Computed values

Ni2RhPt3 in P4/mmm | DFT (r2SCAN) | interband ε2 (0.5 eV) 98 | interband ε2 (0.75 eV) 59 | interband ε2 (1 eV) 48 | interband ε2 (1.25 eV) 40 | interband ε2 (1.5 eV) 34 | interband ε2 (2 eV) 23
TaPt2Cu2 in C2/m | DFT (r2SCAN) | interband ε2 (0.5 eV) 22 | interband ε2 (0.75 eV) 20 | interband ε2 (1 eV) 20 | interband ε2 (1.25 eV) 28 | interband ε2 (1.5 eV) 29 | interband ε2 (2 eV) 27